Computed values

Si4Ge3Sn (Cmm2), neutral Ge vacancy (next to 1 Ge, 2 Si and 1 Sn), 32-atom cell, from the pure elements
functional: PBEsol
formation energy: 2.13 eV

La3ZnIn2 (P-3m1), (11-20) surface plane, 8.1 Å thick layer
functional: HISS
WF: 3.42 eV

Ca2TiO4 (Fddd), neutral titanium-on-calcium antisite defect, calculated in a cell of 28 atoms
functional: SCAN+rVV10
calculated widest band gap in the vicinity of the Fermi level: 3.502 eV
calculated energy gap between occupied and unoccupied states: 0.437 eV

Ti2TaMn (P4/mmm), (110) surface, 4.2 Å film
functional: r²SCAN
WF: 4.25 eV

EuIrPt (Imma)
functional: vdW-DF-cx+U+SOC
mean density of states in a window of roughly ±0.4 eV centred on EF: 0.982 states/eV per atom
maximum local spin moment: 6.670 Bohr magnetons
highest atom-resolved orbital moment mL in absolute value: 0.097 Bohr magnetons

CaCuO2 (Cmmm)
functional: HSE12s+SOC
volume per atom: 11.6 Å³ per atom

CmCl3 (P6_3/m), (10-10) surface plane, 19.1 Å thick layer
functional: HSE06
remark: doubtful: it includes the strain energy of another functional's geometry
surface energy: 0.08 J m⁻²

YbCuAs2 (P4/nmm)
functional: r2SCAN+SOC
mean density of states in a window of roughly ±0.2 eV centred on EF: 1.867 states/eV per atom

Ca5Ag3 (Fmmm), neutral interstitial silver, 32-atom cell, Ag-rich growth conditions
functional: r²SCAN
formation energy: 0.48 eV

TiAg2 (P6/mmm), In substituting for Ag, 1 in 18
functional: r²SCAN
mean density of states in a window of roughly ±0.4 eV centred on EF: 0.685 states/eV per atom

Sn2SiSe3S (Cm)
functional: PET-OMat-S (machine-learned potential)
heat of formation: -0.42 eV per atom

Y5SbBi4 (I4/m), (100) surface plane, 9.8 Å thick layer
functional: r²SCAN
electron affinity: 3.97 eV

RuPt4Pd (P4/mmm)
functional: r²SCAN
incompressibility: 264 GPa

Mo2Ir3Si4 (Imm2)
functional: PBEsol
mean density of states in a window of roughly ±0.4 eV centred on EF: 0.503 states/eV per atom

Li2CaBr4 (C2/m), (110) surface plane, 16.2 Å thick layer
functional: r²SCAN
valence band maximum below the vacuum level: 7.29 eV

W2Re2SSe7 (P1), neutral interstitial fluorine atom, calculated in a cell of 24 atoms
functional: r2SCAN+rVV10
maximum host-atom displacement: 0.193 Å